At the GGA-PBEsol level, a neutral Ni vacancy (14-fold site) in Co5Ni2Ge4 (P3m1) (33-atom cell) shows a density of states N(E) averaged over approximately E_F ± 0.4 eV of 0.905 states/eV per atom, a spin polarisation near the Fermi level of -25.14 %, a net μ_spin per cell of 6.953 μ_B and a maximum site-projected spin moment of 1.171 μ_B. According to r2SCAN+SOC, the V_Al^{×} defect (4-fold site) in Al4Ta2C5 (C2/m) (33-atom host supercell) has a density of states N(E) averaged over approximately E_F ± 0.4 eV of 0.281 states/eV per atom. At the HSE level, the P_Sb defect (3-fold site) in BaSb3 (C2/m) (1 of 24 replaced) shows a density of states N(E) averaged over approximately E_F ± 0.4 eV of 0.103 states/eV per atom. According to r2SCAN+rVV10, rhombohedral Ni3C has a density of states N(E) averaged over approximately E_F ± 0.4 eV of 0.576 states/eV per atom.